- monoclinic copper indium gallium oxide (Cu₄InGa₃O₈) (C2/m): DFT-LDA (remark: doubtful) hole effective mass (harmonic mean over directions) 3.009 m_0
- trigonal magnesium manganese selenide (MgMnSe₂) (P3̄m1): SCAN (remark: not the ground state) hole effective mass (harmonic mean over directions) 0.403 m_0, largest atomic spin magnetic moment 4.447 Bohr magnetons
- trigonal indium gallium aluminum phosphide (InGa₄AlP₆) (P3m1): GGA-PBE hole effective mass (harmonic mean over directions) 0.325 m_0
- orthorhombic hafnium zirconium titanium selenide (HfZr₂TiSe₈) (Amm2): GGA-PBEsol (remark: doubtful: the gap is so narrow that the bands may be inverted) hole effective mass (harmonic mean over directions) 0.240 m_0
- Sr5As3H (P63/mcm): GGA-PBEsol hole effective mass (harmonic mean over directions) 0.201 m_0
- rhombohedral cadmium indium aluminum oxide (Cd₃InAlO₆) (R3m), cell parameters taken from Zn₃InAlO₆: GGA-PBEsol hole effective mass (harmonic mean over directions) 0.951 m_0
- monoclinic Si₃CO₈ (C2): r²SCAN hole effective mass (harmonic mean over directions) 2.204 m_0, Hill-averaged shear modulus GH 54.73 GPa, aggregate Young's modulus Y (VRH) 111.4 GPa
- orthorhombic tungsten molybdenum sulfide (W₃MoS₈) (Imm2), (010) in-plane biaxial strain of +1.5%: DFT-LDA hole effective mass (harmonic mean over directions) 0.590 m_0
- In2Hf2O7 (C2/m): vdW-DF-cx (remark: doubtful) hole effective mass (harmonic mean over directions) 2.607 m_0
- monoclinic GaIn₄BP₆ (Cm): GGA-PBEsol hole effective mass (harmonic mean over directions) 0.133 m_0
- α-Sr₃P₂O₈, +1.6% (0001) biaxial strain, out-of-plane dimension fixed: GGA-PBE hole effective mass (harmonic mean over directions) 2.124 m_0, strain-induced change in total energy 4.290 meV atom⁻¹, direction-averaged in-plane stress σip (positive for tension) 3.304 GPa
- trigonal yttrium scandium aluminum oxide (YScAl₂O₆) (P3̄m1): GGA-PBE hole effective mass (harmonic mean over directions) 1.198 m_0
- rhombohedral copper iron zirconium oxide (CuFeZr₂O₆) (R3): LDA+U (remark: doubtful) hole effective mass (harmonic mean over directions) 2.472 m_0
- monoclinic CdZnSSe (Pm), uniaxially strained by -1% along [010]: GGA-PBEsol hole effective mass (harmonic mean over directions) 0.228 m_0
- orthorhombic cesium copper oxide (CsCuO₂) (Cmcm): DFT-LDA hole effective mass (harmonic mean over directions) 2.878 m_0
- orthorhombic P₂Se₃ (Pnma): PBE+D3(BJ) hole effective mass (harmonic mean over directions) 0.283 m_0
- alpha-Si₃N₄ (P31c), (0001) in-plane biaxial strain of +0.75%: GGA-PBE (remark: doubtful) hole effective mass (harmonic mean over directions) 1.384 m_0
- rhombohedral Bi₄S₃Te₃ (R3m), uniaxially strained by -1% along [11̄00]: PBE+D3(BJ) hole effective mass (harmonic mean over directions) 0.411 m_0, strain-induced change in total energy 0.564 meV atom⁻¹, uniaxial tensile stress (negative in compression) -0.611 GPa
- Sc2GaAlO6 (Cm), at 2.5 GPa: WC (remark: doubtful) hole effective mass (harmonic mean over directions) 2.738 m_0
- rutile ZnF₂, uniaxially strained by +0.8% along [100]: mBJ hole effective mass (harmonic mean over directions) 2.774 m_0
- tetragonal magnesium zinc oxide (MgZnO₂) (P4/mmm), +2% uniaxial deformation along [100], cell otherwise fixed: LDA (VWN) (remark: doubtful) hole effective mass (harmonic mean over directions) 0.732 m_0
- rhombohedral zinc scandium aluminum oxide (Zn₂ScAl₃O₈) (R3̄m): GGA-PBE hole effective mass (harmonic mean over directions) 1.345 m_0
- orthorhombic GeSnO₃ (Amm2): GGA-PBEsol hole effective mass (harmonic mean over directions) 1.498 m_0
- YSc4InN6 (C2/m): LAK hole effective mass (harmonic mean over directions) 0.507 m_0